Task: estimate the BEEF-vdW result for Zr4Ir4FeCoNi2Al4 (space group I-42m) (ε_biax = +4.5% in the (001) plane).
Answer: electronic density of states near the Fermi level (within about 0.4 eV) 0.538 states/eV per atom and spin polarisation of the electronic states near the Fermi level 12.52 %

Task: estimate the DFT (r2SCAN) result for m-Nb12O29 (ε_biax = -0.8% in the (100) plane).
Answer: electronic density of states near the Fermi level (within about 0.4 eV) 0.177 states/eV per atom, energy difference ΔE with respect to the unstrained lattice 1.619 meV per atom and ⟨σ_∥⟩ (tension positive) -2.312 GPa

Task: estimate the PBEsol+SOC result for TiPd2 (space group I4/mmm) (+3% [100] uniaxial strain).
Answer: electronic density of states near the Fermi level (within about 0.2 eV) 0.608 states/eV per atom and Fermi-surface average of v_F 3.511 10⁵ m/s

Q: What does PET-OMAD-S (machine-learned potential) give for Zr3GeAs (space group Cmcm)?
A: The ΔE_f is -0.8 eV per atom.

Q: What does DFT (r2SCAN) give for In3TiSn2N2 (space group P3m1)?
A: The density is 6.942 g/cm³, the average nearest-neighbor distance is 2.577 Å, the lattice constant a is 3.320 Å, the length of lattice vector c is 16.49 Å and the avg. NN distance at the In site (3 neighbors) is 2.676 Å.

Q: What does DFT-PBEsol give for In5PBi2Sb2 (space group I-4m2)?
A: The electronic density of states near the Fermi level (within about 0.2 eV) is 0.068 states/eV per atom.

Q: What does PBEsol+DMFT give for lithium chromium oxide (space group C2/m)?
A: The maximum dynamically screened moment of a d shell in the paramagnetic state is 2.872 μB and the maximum instantaneous local moment of a d shell is 3.023 μB.

Task: estimate the DFT (LDA) result for TaTiRh2 (space group P4/mmm).
Answer: volume 15 Å³ per atom

Task: estimate the hybrid DFT (HSE06) result for La2ScGaO6 (space group C2/m).
Answer: volume 12 Å³ per atom

Task: estimate the hybrid DFT (HSE06) result for Ti3In (space group P4/mmm) (remark: doubtful: the cell is unstable against strain in DFT).
Answer: polycrystalline shear modulus in the Voigt-Reuss-Hill approximation 57.24 GPa, modulus of elasticity (Hill average) 148.1 GPa, elastic modulus C11 164.6 GPa, elastic modulus C12 96.78 GPa, elastic modulus C13 106.7 GPa and elastic modulus C33 130.6 GPa

Q: What does DFT (r2SCAN) give for CaSc2HfO6 (space group P-6m2)?
A: The ΔE_f is -3.4 eV per atom.

Task: estimate the DFT (r2SCAN) result for LuInS3 (space group Cmc21).
Answer: theoretical band gap 2.3 eV

Q: What does HSE12s+SOC give for dihafnium sulfide (space group P63/mmc) (remark: doubtful)?
A: The electronic density of states near the Fermi level (within about 0.2 eV) is 0.370 states/eV per atom.

Q: What does DFT-PBEsol give for Ba2CdGa7 (space group P-4m2)?
A: The electronic density of states near the Fermi level (within about 0.2 eV) is 0.303 states/eV per atom.

Task: estimate the PET-OMat-S (machine-learned potential) result for TiTaGe2Si2 (space group F222).
Answer: polycrystalline shear modulus in the Voigt-Reuss-Hill approximation 100.7 GPa, modulus of elasticity (Hill average) 245.9 GPa, Poisson's ratio (Voigt–Reuss–Hill average) 0.221, polycrystalline P-wave velocity 6.021 km s⁻¹, polycrystalline transverse sound velocity 3.603 km s⁻¹ and Debye temperature from elastic constants 477.6 K

Task: estimate the DFT (r2SCAN) result for Rb2CdGeSe4 (space group I-4).
Answer: volume 33 Å³ per atom

Task: estimate the hybrid DFT (HSE06) result for Zr6RuSi2 (space group P-62m).
Answer: electronic density of states near the Fermi level (within about 0.2 eV) 0.853 states/eV per atom, polycrystalline shear modulus in the Voigt-Reuss-Hill approximation 57.82 GPa, modulus of elasticity (Hill average) 151.2 GPa, elastic modulus C11 212.8 GPa, elastic modulus C12 80.95 GPa and elastic modulus C13 107.8 GPa

Q: What does MACE-MPA-0 (machine-learned potential) give for Sc4RhCo3 (space group P4/mmm)?
A: The ΔE_f is -0.5 eV per atom.

Q: What does r2SCAN+rVV10 give for In2ZrCl6 (space group P-31m) (under an applied pressure of 6 GPa)?
A: The ΔV/V_0 is -21.51 %.

Q: What does hybrid DFT (HSE06) give for Ti5IrGa2 (space group I4/mmm) (remark: without LO-TO splitting)?
A: The highest phonon wavenumber at q = 0 (without LO–TO splitting) is 296 cm-1.

Q: What does hybrid DFT (HSE06) give for Ge3O4 (space group Pbam) (remark: doubtful: it includes the strain energy of another functional's geometry)?
A: The ΔE_f is -1.3 eV per atom.

Q: What does r2SCANh give for Li2ZnBr2I2 (space group P1) (+2% [010] uniaxial strain, lateral dimensions fixed)?
A: The theoretical minimum direct band gap is 4.609 eV.

Task: estimate the DFT-PBEsol result for LiMnPO (space group Pmma).
Answer: largest atomic spin magnetic moment 2.411 μB

Q: What does HISS give for MnSe (space group P63/mmc) (spins up-down-up-down)?
A: The magnetic moment per atom is 0.0 μB/atom.

Q: What does DFT-PBEsol give for PbFe2Cl6 (space group P-31m) (keeping the PbMn2Cl6 lattice)?
A: The magnetic moment per atom is 0.9 μB/atom.

Q: What does rigid-ion Morse (force field) give for zinc(II) oxide (space group P3m1) (-2.4% [11-20] uniaxial strain)?
A: The energy difference ΔE with respect to the unstrained lattice is 2.382 meV per atom and the applied uniaxial stress (σ > 0 for tension) is -2.778 GPa.

Q: What does r2SCAN+D3(BJ) give for Ti3S2Te4 (space group P3m1)?
A: The ΔE_f is -1.1 eV per atom.

Q: What does GFN1-xTB (tight binding) give for Ti6O (space group P-31m) (ε_biax = -2.4% in the (11-20) plane)?
A: The energy difference ΔE with respect to the unstrained lattice is 12.15 meV per atom and the ⟨σ_∥⟩ (tension positive) is -6.173 GPa.

Q: What does hybrid DFT (HSE06) give for CdSnSTe (space group I-4m2)?
A: The electronic density of states near the Fermi level (within about 0.2 eV) is 0.132 states/eV per atom.

Q: What does DFT-PBEsol give for Ca2ZnWO6 (space group Fm-3m) (remark: doubtful)?
A: The hole conductivity effective mass (directional harmonic mean) is 0.659 m₀.

Q: What does HISS give for Ta6S (space group P-1)?
A: The electronic density of states near the Fermi level (within about 0.4 eV) is 0.373 states/eV per atom.

Q: What does DFT (LDA) give for Ga2Al4As3Bi3 (space group P3m1)?
A: The R at 589 nm is 42.09 %, the refractive index at 589 nm is 4.282, the imaginary part of the refractive index at 589 nm is 1.296, the refractive index at 193 nm is 0.860 and the imaginary part of the refractive index at 193 nm is 2.304.